DFT results

HSE06 predicts that HfGe2O6 (P4_2/mnm, No. 136) has a theoretical E_g (direct) of 4.41 eV.